According to r2SCAN+rVV10, the reaction Si4H10(g) → Si2H5* + Si2H5* (dissociative adsorption; the two halves go to facing atoms of two dimer rows) at whichever two nearby dimer atoms give the lowest path (bare Ge and bare Ge) on clean Ge(001)-(2×1) (2.56 nm² supercell) has a zero-point correction to E$_a$ from the adsorbed state of -0.01 eV, a ZPE contribution to the saddle-point energy relative to the separated reactants of -0.02 eV, a zero-point vibrational contribution to ΔE$_{ads}$ in the pre-reaction state of -0.01 eV and a ΔE$_{ZPE}$ of the product state, referenced to the separated reactants of 0.01 eV. According to r2SCAN+rVV10, the reaction O-W(NtBu)2(NMe2)* + H2O2 → O-W(NtBu)2(OOH)* + HNMe2 (co-reactant's ligand exchange; following O-H* + W(NtBu)2(NMe2)2 → O-W(NtBu)2(NMe2)* + HNMe2; the grafted W is bonded to one O of the surface) on α-cristobalite SiO$_2$(101) surface with 4.9 single silanol groups/nm² (cell area 1.63 nm²) has a ΔE$_{ZPE}$ for the forward barrier from the adsorbed state of -0.08 eV, a ΔE$_{ZPE}$ of the TS, referenced to infinitely separated reactants of 0.00 eV, a ΔZPE_ads (pre-reaction state) of 0.07 eV and a zero-point vibrational energy (ZPVE) correction to the energy of reaction, from separated reactants to separated products of 0.03 eV.